DSH gives H substituting for F (site 3 of 4) in Ba2WO3F4 [Cc] (1 in 16) a theoretical largest eigenvalue gap in the neighborhood of the Fermi level of 4.463 eV and a theoretical HOMO-LUMO gap of 4.463 eV.

r²SCAN predicts that Ag₂GaAlSe₄ [I-4, tetragonal] has a theoretical largest eigenvalue gap in the neighborhood of the Fermi level of 1.276 eV and a theoretical HOMO-LUMO gap of 1.276 eV.

GGA-PBEsol gives the (11-20) surface of AgZn2Ga [R3m] (5.8 Å film) (remark: doubtful) a work function of 4.32 eV.

HSE gives the (101) surface of Tb2O2Te [I4/mmm] (3.7 Å film) a highest spin magnetic moment among all atomic sites of 5.846 μB.

HSE predicts that the (001) surface of ScZrGe [P4/nmm, tetragonal] (22.5 Å film) has a theoretical band gap of 0.00 eV.

HSE predicts that Cu₃AgZn₂Zr₂Se₈ [C2, monoclinic] has an absorption edge at α = 10 μm⁻¹ of 2.616 eV, a reflectivity at 589 nm of 30.24 %, a n(589 nm) of 3.442, an optical extinction coefficient at a wavelength of 589 nm of 0.073, a n(193 nm) of 2.074 and an optical extinction coefficient at a wavelength of 193 nm of 1.765.

mBEEF gives Hg substituting for Cd (site 1 of 3) in MgCd3Zn2O6 [Cm] (1 in 6) a theoretical largest eigenvalue gap in the neighborhood of the Fermi level of 0.785 eV and a theoretical HOMO-LUMO gap of 0.785 eV.

SCAN+rVV10 gives Ga4AlN2P3 [R3m] (remark: doubtful: it includes the strain energy of another functional's geometry) a formation energy per atom of -0.37 eV/atom.

r²SCAN gives TiPtCoCu [P2₁/m, monoclinic] a formation energy per atom of -0.39 eV/atom.

HSE predicts that the (001) surface of Ti₃V [Cmcm, orthorhombic] (8.5 Å film) has a theoretical band gap of 0.00 eV.

GGA-PBEsol gives Sr₂AgGa [P4/mmm, tetragonal] (remark: without LO-TO splitting) a top zone-centre optical mode of 122 1/cm.

r²SCAN gives the (11-20) surface of Fe2Si [P-3m1] (5.8 Å film) (remark: doubtful) a work function of 4.74 eV.

r2SCAN+D4 predicts that Zn substituting for Si in Mg2SiO4 [Fd-3m] (1 in 8) has a ΔE_sub of 9.11 eV.

r²SCAN predicts that Pt₂Co₃Cu₃ [C222, orthorhombic] has an isotropic Poisson ratio (VRH) of 0.370, a polycrystalline P-wave velocity of 4.552 km s⁻¹, a transverse acoustic velocity vT in polycrystalline form of 2.068 km s⁻¹ and a Debye characteristic temperature from elastic data of 299.1 K.

DD-r2SCANH predicts that Bi substituting for Pd (site 2 of 2) in Ba2CaPd3O6 [Fmmm] (1 in 6) has a theoretical HOMO-LUMO gap of 1.353 eV, a total spin magnetic moment of the cell of 1 μB and a highest spin magnetic moment among all atomic sites of 0.278 μB.

GGA-PBEsol predicts that a neutral Mo vacancy (site 4 of 5) in NbWMo14 [P4/mmm] (32-atom cell, from the pure elements) has a formation energy E_f of 3.41 eV.

r²SCAN predicts that a magnesium-on-bismuth substitution in Bi₂Fe₄O₉ [Pbam, orthorhombic] (1 in 4) (remark: not the ground state) has a ΔE_sub of -1.53 eV.

HSE03 gives a neutral oxygen-site vacancy (site 2 of 2) in Ti₂VO₆ [P4₂/mnm, tetragonal] (36-atom cell) a theoretical HOMO-LUMO gap of 0.448 eV, a total spin magnetic moment of the cell of 6 μB and a highest spin magnetic moment among all atomic sites of 1.498 μB.

r²SCAN gives HfZr₂Pt₄Sb₄ [Fmm2, orthorhombic] a unit cell dimension a of 9.010 angstrom, a unit cell dimension b of 9.011 angstrom and a cell parameter along the c axis of 12.53 angstrom.

SevenNet-0 (machine-learned potential) gives TlNbOF₄ [C2, monoclinic] a formation energy per atom of -2.66 eV/atom.

MS0 predicts that Mg₈S₃O₂SeTe₂ [Pmm2, orthorhombic] (remark: doubtful: it includes the strain energy of another functional's geometry) has a formation energy per atom of -1.51 eV/atom.

N12 predicts that the (11-20) surface of RaWF₆ [R-3m, rhombohedral] (11.4 Å film) has a work function of 3.91 eV.

r²SCAN predicts that the (100) surface of Ca₂CdAsBi [Cmc2₁, orthorhombic] (6.7 Å film) has an ionization potential of 4.05 eV.

r2SCAN+SOC gives the (100) surface of In₃Ga₂Sn₂ [C2/m, monoclinic] (15.3 Å film) (remark: doubtful) a density of states N(E) averaged over approximately EF ± 0.2 eV of 0.372 states/eV per atom.